r2SCAN+rVV10 predicts that NaGaI₄ [I4̄, No. 82] has a density of 3.83 g cm⁻³, an E_hull (compound itself excluded from the hull) of 40 meV atom⁻¹ and a cohesion energy of 2.50 eV atom⁻¹. Measurements on GaF3 (R-3c) find a density of 4.47 g/cm³ (rhombohedral) and a cohesive energy of 4.35 eV per atom (heats of formation). DFT (r2SCAN) gives GaF3 [R-3c] a density of 4.57 g cm⁻³, an E_hull (compound itself excluded from the hull) of -1028 meV atom⁻¹ and a cohesion energy of 4.27 eV atom⁻¹. r2SCAN+rVV10 predicts that CaIn₅N₂ [P3̄m1, No. 164] has a density of 6.68 g cm⁻³, an E_hull (compound itself excluded from the hull) of 36 meV atom⁻¹, a cohesion energy of 3.49 eV atom⁻¹ and a Fermi-level density of states of 0.22 per eV per atom. DFT (r2SCAN) gives CaErGa [Pnma] a density of 5.71 g cm⁻³, an E_hull (compound itself excluded from the hull) of 23 meV atom⁻¹ and a Fermi-level density of states of 0.01 per eV per atom. r2SCAN+rVV10 gives Ge₂HI [P3m1, No. 156] a density of 4.54 g cm⁻³, an E_hull (compound itself excluded from the hull) of 107 meV atom⁻¹ and a cohesion energy of 2.99 eV atom⁻¹. In the lab, ThOS (P4/nmm) shows a density of 8.78 g/cm³ (PbFCl type, X-ray density). DFT (r2SCAN) predicts that thorium oxide sulfide [P4/nmm, No. 129] has a density of 8.68 g cm⁻³, an E_hull (compound itself excluded from the hull) of -103 meV atom⁻¹ and a cohesion energy of 7.27 eV atom⁻¹. In the lab, V6Si5 (Ti6Ge5 type, Immm) shows a density of 5.09 g/cm³. DFT (r2SCAN) gives V₆Si₅ [Ibam, No. 72] a density of 5.21 g cm⁻³, an E_hull (compound itself excluded from the hull) of 6 meV atom⁻¹, a cohesion energy of 5.24 eV atom⁻¹ and a Fermi-level density of states of 0.61 per eV per atom. DFT (r2SCAN) gives cadmium dolomite (Mg₀.₅Cd₀.₅CO₃) a density of 4.14 g cm⁻³, an E_hull (compound itself excluded from the hull) of -6 meV atom⁻¹ and a cohesion energy of 5.37 eV atom⁻¹. r2SCAN+rVV10 predicts that Li3LaAs2 [P-3m1] has a density of 4.49 g cm⁻³, an E_hull (compound itself excluded from the hull) of -22 meV atom⁻¹ and a cohesion energy of 3.71 eV atom⁻¹. DFT (r2SCAN) gives ZrGa [I4₁/amd, No. 141] a density of 6.96 g cm⁻³, an E_hull (compound itself excluded from the hull) of -53 meV atom⁻¹, a cohesion energy of 4.99 eV atom⁻¹ and a Fermi-level density of states of 0.47 per eV per atom. DFT (r2SCAN) gives SrTiSiO5 [C2/c] a density of 4.15 g cm⁻³, an E_hull (compound itself excluded from the hull) of 4 meV atom⁻¹ and a cohesion energy of 6.47 eV atom⁻¹. DFT (r2SCAN) predicts that LiPbO(OH) [Pmn2₁, No. 31] has a density of 6.65 g cm⁻³, an E_hull (compound itself excluded from the hull) of 9 meV atom⁻¹ and a cohesion energy of 3.94 eV atom⁻¹. r2SCAN+rVV10 gives CaSn₂F₆ [Fmm2, No. 42] a density of 4.59 g cm⁻³, an E_hull (compound itself excluded from the hull) of 41 meV atom⁻¹ and a cohesion energy of 4.63 eV atom⁻¹. DFT (r2SCAN) predicts that zinc tetraphosphide [P4₁2₁2, No. 92] has a density of 3.43 g cm⁻³ and a cohesion energy of 3.15 eV atom⁻¹. As measured, BiPO4 (P21/m) has a density of 6.323 g/cm³. DFT (r2SCAN) gives bismuth(III) phosphate [I4₁/amd, No. 141] a density of 6.43 g cm⁻³ and a cohesion energy of 4.90 eV atom⁻¹. DFT (r2SCAN) gives YAlSiTe [P3m1, No. 156] a density of 4.31 g cm⁻³, an E_hull (compound itself excluded from the hull) of 98 meV atom⁻¹ and a cohesion energy of 4.44 eV atom⁻¹. r2SCAN+D4 gives tungsten(VI) oxytetrabromide [I4, No. 79] a density of 5.35 g cm⁻³ and an E_hull (compound itself excluded from the hull) of -29 meV atom⁻¹. DFT (r2SCAN) gives Pd₂Bi₂Sb [R3m, No. 160] a density of 10.06 g cm⁻³, an E_hull (compound itself excluded from the hull) of 102 meV atom⁻¹, a cohesion energy of 3.25 eV atom⁻¹ and a Fermi-level density of states of 0.40 per eV per atom. r2SCAN+D4 predicts that Bi₂Ga₂Se₅ [P3̄m1, No. 164] has a density of 6.41 g cm⁻³ and an E_hull (compound itself excluded from the hull) of 67 meV atom⁻¹. DFT (r2SCAN) predicts that SrLuPt₂P₂ [P3̄m1, No. 164] has a density of 9.87 g cm⁻³, an E_hull (compound itself excluded from the hull) of -12 meV atom⁻¹, a cohesion energy of 5.39 eV atom⁻¹ and a Fermi-level density of states of 0.17 per eV per atom. r2SCAN+rVV10 predicts that LiLaI₄ [I4₁/a, No. 88] has a density of 4.91 g cm⁻³, an E_hull (compound itself excluded from the hull) of 39 meV atom⁻¹ and a cohesion energy of 3.54 eV atom⁻¹. DFT (r2SCAN) predicts that KYO2 [P63/mmc] has a density of 4.15 g cm⁻³, an E_hull (compound itself excluded from the hull) of -138 meV atom⁻¹ and a cohesion energy of 5.68 eV atom⁻¹. In experiments on YAgSe2 (orthorhombic, AgErSe2 type, P212121), the density is 5.79 g/cm³ (X-ray density). r2SCAN+rVV10 gives YAgSe₂ [P3̄m1, No. 164] a density of 6.21 g cm⁻³, an E_hull (compound itself excluded from the hull) of 22 meV atom⁻¹ and a cohesion energy of 4.64 eV atom⁻¹. DFT (PBEsol) gives Zr₂SiN [P6₃/mmc, No. 194] a density of 6.17 g cm⁻³ and a Fermi-level density of states of 0.39 per eV per atom. DFT (PBEsol) gives Rh₄Ge₄As₂S₇ [Cmc2₁, No. 36] a density of 6.18 g cm⁻³. r2SCAN+rVV10 gives SrHg₆Te [Cmcm, No. 63] a density of 10.45 g cm⁻³, a cohesion energy of 1.56 eV atom⁻¹ and a Fermi-level density of states of 0.19 per eV per atom. hybrid DFT (HSE06) gives LaMgGeH [P4/nmm, No. 129] a density of 5.21 g cm⁻³. r2SCAN+D4 predicts that AuOBr [P2₁/c, No. 14] has a density of 7.88 g cm⁻³ and an E_hull (compound itself excluded from the hull) of 35 meV atom⁻¹. DFT (r2SCAN) gives NbW [Pm3̄m, No. 221] a density of 13.68 g cm⁻³, a cohesion energy of 7.23 eV atom⁻¹ and a Fermi-level density of states of 0.58 per eV per atom. DFT (r2SCAN) predicts that SrPt3Tl2 [P6/mmm] has a density of 13.78 g cm⁻³, a cohesion energy of 4.26 eV atom⁻¹ and a Fermi-level density of states of 0.268 per eV per atom. DFT (r2SCAN) gives Ti₃N [P3̄1m, No. 162] a density of 4.70 g cm⁻³, an E_hull (compound itself excluded from the hull) of 37 meV atom⁻¹ and a Fermi-level density of states of 0.43 per eV per atom. DFT (r2SCAN) predicts that MgGa2 [P63/mmc] has a density of 4.94 g cm⁻³, an E_hull (compound itself excluded from the hull) of -6 meV atom⁻¹, a cohesion energy of 2.61 eV atom⁻¹ and a Fermi-level density of states of 0.23 per eV per atom.